DFT results

According to r2SCAN+rVV10, cubic CdSe(100)/cubic CoO(100) has a W_sep of 0.82 J m-2, a minimum distance across the interface d_min of 2.31 Å and an interface dipole (ID) of 0.31 eV.